With r2SCAN+rVV10, we obtain for interstitial manganese (Mnᵢ) in BiSbTe₃ (space group P2/m, no. 10) (chemically ordered alloy) (remark: a lower state may be missing) an unpaired-electron count n_unp at a net charge of +2 of 5 and a Mn local moment for q = +2 (PAW sphere) of 4.29 μB.